1. PdCa2 in P-62m, no. 189: r2SCAN electron occupation of the 4d subshell per palladium atom 9.7, occupied Pd 4d band centre relative to EF -2.89 eV
2. PrCu2Si2 in I4/mmm: r2SCAN distance between the nearest copper and silicon atoms 2.41 Å, distance between the nearest praseodymium and silicon atoms 3.14 Å
3. MgCm2IrO6 in P21/c, no. 14, 193Ir Mössbauer parameters: r2SCAN Ir Mössbauer shift δ (w.r.t. Ir metal) -1.14 mm/s
4. VMnB in P-62m: r2SCAN reflectance at 450 nm 65 %, reflectance at 550 nm 59 %, reflectance at 633 nm 61 %, reflectance at 650 nm 62 %
5. Ru2LaSi2 in I4/mmm, no. 139: r2SCAN interband imaginary permittivity ε″ at 0.5 eV 24, interband imaginary permittivity ε″ at 0.75 eV 27, interband imaginary permittivity ε″ at 1 eV 22, interband imaginary permittivity ε″ at 1.25 eV 13, interband imaginary permittivity ε″ at 1.5 eV 12, interband imaginary permittivity ε″ at 2 eV 17
6. Sc3GeN in Pm-3m, no. 221: r2SCAN formation energy -1.28 eV atom⁻¹
7. AlPtSm in Pnma, no. 62: r2SCAN σ_abs/V for a small spherical nanoparticle in water at λ = 400–700 nm 20 μm²/μm³, σ_abs/V for a small spherical nanoparticle in water at λ = 700–1350 nm 4.8 μm²/μm³
8. CrNiSb2 in P-3m1: r2SCAN Cr 3d projected DOS at the Fermi level (states/eV per Cr atom) 0.47, Ni 3d projected DOS at the Fermi level (states/eV per Ni atom) 0.50, Sb 5s projected DOS at the Fermi level (states/eV per Sb atom) 0.075, Sb 5p projected DOS at the Fermi level (states/eV per Sb atom) 0.28
9. Li6NBr2Cl in I4/m, no. 87: r2SCAN distance between the nearest lithium and nitrogen atoms 1.90 Å, distance between the nearest lithium and chlorine atoms 2.46 Å, distance between the nearest lithium and bromine atoms 2.72 Å
10. PtV2Te6 in C2/m: r²SCAN+rVV10 Pt 5d projected DOS at the Fermi level (states/eV per Pt atom) 0.093, V 3d projected DOS at the Fermi level (states/eV per V atom) 1.57, Te 5s projected DOS at the Fermi level (states/eV per Te atom) 0.009, Te 5p projected DOS at the Fermi level (states/eV per Te atom) 0.35
11. CoPt3Cu2 in Cmmm: r2SCAN principal EFG component Vzz at the Co site -4.91 ×10²¹ V/m², asymmetry parameter η of the Co EFG tensor 0.21, magnitude of e²qQ/h at the Co site 49.8 MHz, highest ν_NQR(Co) 10.6 MHz
12. ScPtBiO6 in P42nm, no. 102: r²SCAN shifted to the HSE06 gap n∞ 2.51, optical dielectric constant 6.28, RI at 589 nm 2.79, long-wavelength refractive-index anisotropy 0.320, optical anisotropy Δn (589 nm) 0.394, absorption threshold for vertical transitions at α = 1 μm⁻¹ 2.16 eV